Simulation summary

With HSE06, we obtain for carbon at an interstitial site (C(i)) in GaP (+1 charge state with 1 unpaired e⁻) (remark: from a small supercell, whose images affect the defect strongly) a distance from C to P (the 2 nearest P) of 1.77 Å, a stretching force constant between C and P (the 2 nearest P) of 15.9 eV/Å², a distance from C to Ga (the nearest Ga) of 1.90 Å and a stretching force constant between C and Ga (the nearest Ga) of 16.1 eV/Å².